DFT results

r2SCAN+rVV10 run on Mn₂Au(001)/NaTlO₂(101̄4) (remark: this method failed a lab check: work of separation) finished: work of separation = 3.03 J/m²
r2SCAN+rVV10 with HSE06 band edges run on TaN(101̄1) [P6̄m2]/CuSbS₂(001) interface (remark: this method failed a lab check: a barrier's change between two metals on one substrate) finished: electron barrier = 0.959 eV, hole barrier = 0.680 eV
HSE06 + SOC run on In0.5Ga0.5Sb/In0.875Ga0.125As0.4375Sb0.5625 on InP0.375Sb0.625(110) (remark: a layer has next to no gap) finished: electron barrier from the first layer into the second = -0.452 eV, hole barrier from the first layer into the second = 0.222 eV, calculated first layer's gap = 0.273 eV, calculated second layer's gap = 0.0425 eV
r2SCAN run on Zr5GaSn3 [P63/mcm], (10-10) surface finished: work function = 4.3 eV
r2SCAN+rVV10 run on LaNi₂(100)/Hf(0001), lattice match 2 finished: work of separation = 3.29 J/m², shortest distance across = 2.44 Å, contact potential = -1.17 eV
r2SCAN run on Bi₃Ta gate on a-Al₂O₃ (remark: a learned potential made the glass; this method failed a lab check: effective work function on HfO₂) finished: effective work function = 4.50 eV
r2SCAN+rVV10 with HSE06 band edges run on I41/amd Sn(100) on Pnma BiCuS2(001) (remark: this method failed a lab check: a barrier's change between two metals on one substrate) finished: electron barrier = -0.167 eV, hole barrier = 1.37 eV
r2SCAN+rVV10 with HSE06 band edges run on MoSeS/HfSeS vdW heterojunction (remark: this method failed a lab check: barrier for holes) finished: hole barrier from the lower sheet into the upper = 0.161 eV
r2SCAN run on Ga₂Mg₃Se₆ [No. 146] finished: volume = 27 Å³/atom
a fit to the RPA's screening (on r2SCAN's bands) run on chalcopyrite BeSiAs2 [I-42d] finished: inverse range of the screening = 1.24 Å⁻¹
r2SCAN+rVV10 with HSE06 band edges run on Th₃N₄(0001)/ZnO(0001)A junction finished: valence offset (film less substrate) = 1.56 eV, conduction offset (film less substrate) = 1.27 eV
r2SCAN+rVV10 run on F-43m AlAs(110) on Pnma Sr3SiO(100) finished: work of separation = 0.870 J/m², shortest distance across = 2.53 Å, interface dipole = 2.26 eV
r2SCAN+rVV10 run on P63/mmc SrIn2P2(0001) on F-43m InP(111)B, fit 2 finished: work of separation = 1.77 J/m², shortest distance across = 2.48 Å, interface dipole = -1.22 eV
r2SCAN+rVV10 run on Ti₃InN(111)/AlInN₂(100) [wurtzite (11-20)] finished: shortest distance across = 1.87 Å, interface dipole = 0.858 eV
r2SCAN+rVV10 with HSE06 band edges run on rhombohedral GeTe(112̄0)/hexagonal MoTe₂(0001) junction finished: valence offset (film less substrate) = 0.463 eV, conduction offset (film less substrate) = -0.0407 eV
r2SCAN+rVV10 run on tetragonal HfO₂(100)/ScNbO₄(110), lattice match 2 finished: work of separation = 3.28 J/m², shortest distance across = 1.98 Å, interface dipole = -0.709 eV
r2SCAN+rVV10 with HSE06 band edges run on Co₂FeAl(111)/KSmS₂(0001) interface (remark: this method failed a lab check: a barrier's change between two metals on one substrate; 4f levels left out) finished: electron barrier = 1.10 eV, hole barrier = 1.99 eV
r2SCAN+rVV10 run on LaTe(100)/BP(100) finished: shortest distance across = 2.85 Å
r2SCAN+rVV10 run on Si(110)/orthorhombic CsPbBr₃(010), lattice match 2 finished: work of separation = 0.930 J/m², shortest distance across = 2.31 Å, interface dipole = -0.203 eV
r2SCAN+rVV10 with HSE06 band edges run on SiC(110) [F4̄3m]/CaZn₂As₂(101̄1) junction finished: valence offset (film less substrate) = -1.14 eV, conduction offset (film less substrate) = -0.132 eV
r2SCAN+rVV10 with HSE06 band edges run on MoS2 on PtO2 (remark: this method failed a lab check: barrier for holes) finished: hole barrier from the lower sheet into the upper = -1.92 eV
r2SCAN+rVV10 with HSE06 band edges run on MoSTe/W₀.₂₅Mo₀.₇₅Se₂ vdW heterojunction finished: electron barrier from the lower sheet into the upper = 0.402 eV
r2SCAN+rVV10 run on Bi₂Se₃(0001)/hexagonal BN(0001) finished: work of separation = 0.274 J/m², shortest distance across = 3.59 Å, interface dipole = 0.244 eV
r2SCAN+rVV10 with HSE06 band edges run on SnSe(010) [Cmcm]/ZnFe₂O₄(100) junction finished: valence offset (film less substrate) = 1.88 eV, conduction offset (film less substrate) = -0.521 eV